Computed values

Within hybrid DFT (HSE06), (ClF₂)(AsF₆) (C2/c, monoclinic) is found to have a computed direct band gap of 5.77 eV and a computed E_gap with SO coupling of 5.71 eV.
Within r2SCAN+rVV10, FrSH (I4/m) is found to have an average atomic basin volume of francium from Bader analysis of 39.9 Å3, an average atomic basin volume of hydrogen from Bader analysis of 6.0 Å3 and an average atomic basin volume of sulfur from Bader analysis of 34.3 Å3.